Relaxed structures from a DFT study of the gas-phase protolysis Pt(MeCp)(CH3)3 + CH3CH2OH → Pt(CH3CH2O)(CH3)3 + MeCpH; MeCpH: 1-methylcyclopentadiene

They can include metastable forms and fragments. Learned potentials proposed many of the starting structures.

A free molecule (5 C, 14 H, 1 O and 1 Pt atoms, singlet), relaxed in ωB97X-D3(BJ):
21
pbc="F F F"
Pt -0.856 0.215 -0.356
C 0.763 1.229 0.225
H 1.608 0.525 0.237
H 0.557 1.588 1.245
H 0.975 2.074 -0.444
C -0.295 0.233 -2.304
H 0.358 -0.648 -2.416
H 0.259 1.132 -2.61
H -1.172 0.124 -2.963
C -1.737 1.931 -1.011
H -2.076 2.454 -0.1
H -2.618 1.688 -1.629
H -1.095 2.613 -1.588
C 1.213 -2.37 1.443
H 0.736 -3.3 1.095
H 1.978 -2.629 2.194
H 1.719 -1.907 0.579
C 0.166 -1.426 2.023
H -0.313 -1.898 2.902
H 0.663 -0.507 2.396
O -0.832 -1.122 1.083

The products' complex (11 C, 22 H, 1 O and 1 Pt atoms, singlet), relaxed in ωB97X-D3(BJ):
35
pbc="F F F"
Pt 0.735 -0.013 -0.424
C -0.203 -0.331 -2.202
H -0.294 -1.428 -2.254
H -1.199 0.127 -2.247
H 0.398 0.025 -3.05
C 2.478 0.142 -1.432
H 2.785 -0.856 -1.781
H 3.237 0.515 -0.725
H 2.419 0.825 -2.292
C 0.24 1.883 -1.012
H 0.682 2.549 -0.25
H -0.849 2.041 -1.045
H 0.653 2.161 -1.992
C -3.895 1.992 0.024
H -4.48 2.31 0.903
H -4.584 1.549 -0.71
H -3.459 2.904 -0.42
C -2.82 1.025 0.414
C -1.763 1.346 1.443
H -2.224 1.435 2.445
C -0.87 0.133 1.428
H -0.09 -0.077 2.161
C -1.41 -0.797 0.576
H -1.095 -1.839 0.509
C -2.611 -0.223 -0.058
H -3.223 -0.736 -0.803
C 2.959 -2.831 2.044
H 3.942 -3.33 2.013
H 2.176 -3.604 2.078
H 2.897 -2.243 2.974
C 2.763 -1.929 0.832
H 3.58 -1.18 0.8
H 2.864 -2.532 -0.094
O 1.505 -1.313 0.894
H -1.244 2.299 1.253
